Simulation summary

formula; symmetry; system; theory; remark; ⁹¹Zr Fermi contact term A_iso [MHz]
monoclinic zirconium oxide; P21/c, No. 14; Al–vacancy complex (AlZr–VO), charge 0, spin 1/2, on the O site with 3 Zr at a mean 2.09 Å, about C1 symmetry, nucleus: Zr with 6 O at 2.04 to 2.26 Å, with the most spin; r²SCAN on HSE06 geometries; "hardly checked against measurements for such a metal; much of the isotropic part may be the PAW potential's error; the isotropic part is numerically unsure by about 3 MHz; the orbital term is left out, and may be large; the isotropic part lacks core polarization; in a test radical the isotropic part was over 25% off the all-electron value"; -93.1